[DFT (PBEsol)] lead metastannate(100) surface (C2/m, no. 12), thickness t = 18.8 Å: absorbed-to-incident intensity ratio I_abs/I_0 at 589 nm (free-standing film) = 0.260 %, absorbed-to-incident intensity ratio I_abs/I_0 at 193 nm (free-standing film) = 24.75 %
[r2SCAN meta-GGA] barium zincate(100) surface (Pnma, no. 62), thickness t = 14.9 Å: ionization energy = 3.07 eV